First-principles data

We ran HSE06 on the C-Mg pair (C(O)–Mg(Hf)) in ordered Hf0.5Zr0.5O2 in Pc (polar orthorhombic phase, Hf and Zr in alternate (001) planes, charge -1, spin 1/2, on the O site with 2 Hf and 1 Zr at a mean 2.11 Å, about C1 symmetry, nucleus: Zr with 6 O at 2.06 to 2.44 Å and 1 C at 2.31 Å, 2.31 Å from the atom with the most spin) (remark: the isotropic part is numerically unsure by about 3 MHz; the isotropic part lacks core polarization) and found that its ⁹¹Zr Fermi contact term A_iso is -45.8 MHz.
When the La-N pair (La(Zr)–N(O)) in monoclinic zirconia (charge +1, spin 1/2, on the O site with 3 Zr at a mean 2.09 Å, about C1 symmetry, nucleus: Zr with 6 O at 2.06 to 2.29 Å and 1 N at 2.31 Å, 2.31 Å from the atom with the most spin) is calculated with DD-PBE0 on HSE06 geometries (remark: the isotropic part is numerically unsure by about 3 MHz; the isotropic part lacks core polarization), the ⁹¹Zr Fermi contact term A_iso is 9.40 MHz.